Crystal, Symmetry, Method, Remark, Energy of mixing from ScCuO2 and ScRbO2 in the R-3m structure [meV/atom]
scandium rubidium copper oxide (Sc3RbCu2O6), "C2/m, monoclinic", LDA+U, doubtful: the cell and its end members may not have kept one structure, 138.3